DFT results

| compound | space group | system | functional | remark | transition level above valence band (-1/-2) [eV] | transition level below conduction band (-1/-2) [eV] |
|---|---|---|---|---|---|---|
| ordered Ga$_{0.75}$Al$_{0.25}$P | P-43m | rhodium dopant on a gallium site, chemically ordered alloy | DD-RSH-CAM | less sure for a partly filled d or f shell; a charge may not be stable | 2.16 | 0.22 |